Simulation summary

crystal, symmetry, case, functional, remark, result
"Si(100)-(2×1) with two Cl atoms per dimer, one at each end", -, "surface Si atom (bonded to 3 Si, and to C of the adsorbate; 1.9 Å below the adsorbate-free surface's top heavy atom) beside reacted GaEt3 (split into C4H10ClGa (with Cl from the slab, with no bond to the surface) and C2H5 (on Si)), surface coverage 0.85 nm⁻²", r2SCAN on r2SCAN+rVV10 geometries, other products may be lower, "ground-state partial charge on Si from Bader analysis 0.90 e; Bader charge on core-ionised Si, counting the hole's positive charge -0.69 e"
alpha-quartz silica, P3221, "B(i), charge -1, atom: Si with 3 O at 1.63 to 1.65 Å and 1 B at 1.96 Å, 2.0 Å from the defect", r2SCAN, -, ground-state q_Bader(Si) 2.89 e; Si Bader charge variation ΔQ with respect to the perfect lattice -0.34 e